DFT results

## gaseous Cu(OMe)
PBE0-D3(BJ) results
d(Cu-O), centre to ligand: 1.766 angstrom
intrinsic atomic orbital partial charge on the central copper: 0.59 e
net atomic charge of the central copper atom by Bader partitioning: 0.56 e

## gaseous Cu(OH), name: hydroxocopper
ωB97X-D3(BJ) results
r(Cu-O): 1.791 angstrom

## gas-phase ligand exchange Cu(acac)2 + AlCl3 → Cu(acac)Cl + Al(acac)Cl2, acac: acetylacetonate
ωB97X-D3(BJ) results
length of the reacting Cu–O bond in the first reactant: 1.92 angstrom
Mayer bond order (MBO) of the reactive Cu–O bond in the first reactant: 1.16
q_Hirshfeld(Cu) in the first reactant: 0.65 e
d(Al–Cl) of the reacting bond in the second reactant: 2.07 angstrom
Mayer's bond order for the reacting aluminum-chlorine bond in the second-listed reactant: 1.27
Hirshfeld charge on Al in the second reactant: 0.54 e

## product complex of the gas-phase ligand exchange Cu(acac)2 + SiH2Cl2 → Cu(acac)Cl + SiH2ClOC(CH3)(CHC(CH3)(O)), doublet; acac: acetylacetonate
ωB97X-D3(BJ) results
Cu–O separation for the bond that undergoes scission in the reaction: 3.21 angstrom
Mayer bond order of the reaction's scissile Cu–O bond: 0.00
Si–Cl separation for the bond that undergoes scission in the reaction: 3.44 angstrom
Mayer bond order of the reaction's scissile Si–Cl bond: 0.06
separation of the copper and chlorine atoms between which the reaction forms a bond: 2.20 angstrom
Mayer bond order of the Cu–Cl bond formed in the reaction: 0.81